| compound | case | functional | remark | ionization energy shift with respect to the bare film (referenced to the bulk band edge, average of both faces) [eV] |
|---|---|---|---|---|
| freestanding (010)-oriented ZrO2 thin film 6 cation layers thick, cut from the ferroelectric orthorhombic Pca2_1 phase | P ∥ c, 1 H2O(ads) per face, 27 Å² cell | one-shot HSE06 on r2SCAN+rVV10 orbitals and geometries | not checked against measurements; sensitive to the arrangement of H | -0.74 |
| a free-standing (-111) film of 5 cation layers cut from monoclinic (P21/c) Hf0.5Zr0.5O2 | Hf and Zr in alternate planes, with 1 NH3 taken up on each face per 44 Å² cell | one-shot HSE06 on r2SCAN+rVV10 orbitals and geometries | not checked against measurements; sensitive to the arrangement of H | -1.53 |
| freestanding (010)-oriented HfO2 thin film 6 cation layers thick, cut from the ferroelectric orthorhombic Pca2_1 phase | P ∥ c, 3 H2O(ads) per face, 26 Å² cell | one-shot HSE06 on r2SCAN+rVV10 orbitals and geometries | not checked against measurements; some molecules are loosely bound and turn easily; sensitive to the arrangement of H | -1.42 |